Computed values

| formula | case | theory | remark | vertical +1-to-0 level measured from the valence band maximum of 4H-SiC [eV] | E(q = 0, geometry of q = +1) − E(q = 0, relaxed geometry) [eV] | vertical 0-to-+1 level measured from the valence band maximum of 4H-SiC [eV] | E(q = +1, geometry of q = 0) − E(q = +1, relaxed geometry) [eV] | mass-weighted structural difference between the equilibrium geometries in charge states +1 and 0 [amu^½ Å] |
|---|---|---|---|---|---|---|---|---|
| C vacancy near the 4H-SiC/nitrided SiO2 interface, polar faces | 3.2 Å into the 4H-SiC from interface 2, the C face, (000-1), of 4H-SiC against nitrided SiO2, at a site bonded to 4 Si | hybrid DFT (HSE06) | one site in one model; includes a wider rearrangement of the stack; the carrier is trapped on other atoms nearby; involves a charge that breaks a bond of the interface's own; this method missed its lab check | 1.95 | 0.68 | 0.62 | 0.65 | 1.9 |